Computed values

- InGaZnO4 (R3m) with Ce on 6.25% of the Ga sites (7.7×10²⁰ cm⁻³), crystal with Ga and Zn in separate layers, periodic array of neutral dopants, at the undoped r2SCAN lattice, no spin-orbit coupling: r2SCAN (remark: not checked against measurements; its carriers are neither clearly free nor bound) mean energy of the second-lowest majority-spin Ce f level in the conduction band (above the valence band edge) 3.20 eV, bottom of the second-lowest majority-spin Ce f level in the conduction band (above the valence band edge) 3.12 eV, top of the second-lowest majority-spin Ce f level in the conduction band (above the valence band edge) 3.56 eV, filling of the second-lowest majority-spin Ce f level in the conduction band 0.0 %, share on Ce of the second-lowest majority-spin Ce f level in the conduction band 91 %